Calculated properties

Sn3GeO8 (space group Pmmm, orthorhombic) / PBEsol / energy relative to the Immm order: 19.78 meV/atom